Simulation summary

crystal	space group	system	theory	remark	result	measured
Sr3TiAl2O9	#164	Zn_Al center, 1 in 6	r2SCAN+D3(BJ)-ATM	-	electronic density of states near the Fermi level (within about 0.4 eV) 0.588 states/eV per atom	-
LuBiO2	#166	-	MACE-MPA-0 (machine-learned potential)	-	lowest zone-center optical phonon frequency (negative if imaginary) 51.81 1/cm	-
ZrNb2C2(100) surface	#71	6.4 Å film	BEEF-vdW	-	WF 3.61 eV	-
Ta5Nb3C8	P4/mmm	Pb substituting for Ta (site 2 of 2), 1 in 10	r2SCAN+SOC	-	electronic density of states near the Fermi level (within about 0.4 eV) 0.322 states/eV per atom	-
Nb3AsSe3	#176	Sb_As center, 1 in 4	GFN1-xTB (tight binding)	-	electronic density of states near the Fermi level (within about 0.4 eV) 1.326 states/eV per atom	-
Co2Pd3Ni4(001) surface	#12	5.5 Å film	PET-OMat-S (machine-learned potential)	-	surface energy per unit area 1.96 J/m²	-
GaP(100) surface	#136	13.3 Å film	HSE06	-	E_vac − E_VBM 5.86 eV	GaP (F-43m): ionisation energy 5.65 eV ((100) face, cleaned and annealed surface, UV photoemission)
IrSF	-	two-dimensional crystal	r2SCAN	doubtful	CBM depth below vacuum 3.81 eV	-
Pd2Cu3Ga8	#65	Si_Ga center (next to 4 Cu, 4 Ga and 2 Pd), 1 in 16	SOGGA	-	electronic density of states near the Fermi level (within about 0.4 eV) 0.312 states/eV per atom	-
HfCu4Zn	#216	Hf_Cu^× center, 24-atom cell, from the pure elements	PBEsol	-	formation energy E_f 2.30 eV	-
Ac4O4BrCl3	#107	-	r2SCAN	-	static ε_r 13.4	-
KPbBr3	#63	-	PET-MAD-S 1.6 (machine-learned potential)	-	compression modulus 20 GPa	-
Nb6Zn7	#166	Zr_Nb center (15-fold site), 1 in 24	PET-MAD-S 1.6 (machine-learned potential)	-	energy of substitution -0.26 eV	-
Cd3ZnSTe3	#160	-	PBEsol	-	C33 80.74 GPa; C44 14.16 GPa; polycrystalline Poisson's ratio ν (Hill average) 0.340; v_L (polycrystal) 3.487 km/s; transverse acoustic velocity v_T in polycrystalline form 1.716 km/s; θ_D from elastic constants 184.5 K	-
RuCoGaSi	#216	-	r2SCAN+rVV10	-	electronic density of states near the Fermi level (within about 0.4 eV) 0.436 states/eV per atom	-
ZrCoSi	#129	-	r2SCAN	-	electronic density of states near the Fermi level (within about 0.2 eV) 0.731 states/eV per atom	-
Rh3CoNi3Al7	P1	-	r2SCAN	-	electronic density of states near the Fermi level (within about 0.4 eV) 0.486 states/eV per atom	-
Cu2CdSiSSe3	Cm	(010) surface, 11.9 Å film	N12-SX	-	calculated band-gap energy 2.07 eV	-
delafossite AgGaO2	#166	Hg_Ag center, 7.69% Hg	HSE06	-	calculated HOMO-LUMO gap 0.000 eV	-
Y3Pd4Ga4	C2/m	Cd substituting for Ga, 1 in 12	SevenNet-0 (machine-learned potential)	-	energy of substitution 0.68 eV	-
MgPb2S2Se	#164	Pb_S^× center, 24-atom cell, from the pure elements	MACE-MPA-0 (machine-learned potential)	-	formation energy E_f 2.96 eV	-
Sr4SbP2	#122	In_Sb center, 1 in 4	r2SCAN+rVV10	-	energy of substitution 1.04 eV	-
Ca2GeP2(100) surface	#36	3.8 Å film	WC	-	CBM depth below vacuum 0.84 eV	-
Hf6C5O	#12	Vac_C^× center (site 2 of 3), 36-atom cell, from the pure elements	PBEsol	-	formation energy E_f 1.83 eV	-